We ran r2SCAN+rVV10 on a-SiC4 (density 3.013 g/cm³) (remark: a learned potential made the glass; this method failed its lab check; its conductivities tend to be low) and found that its κAF(300 K) is 1.42 W/m·K and its thermal diffusivity coefficient at 300 K is 0.661 mm²/s. When amorphous Sb24S50Te26 is calculated with r2SCAN+rVV10 (remark: a learned potential made the glass; this method failed its lab check; its conductivities tend to be low), the κAF(300 K) is 0.172 W/m·K and the thermal diffusivity coefficient at 300 K is 0.129 mm²/s.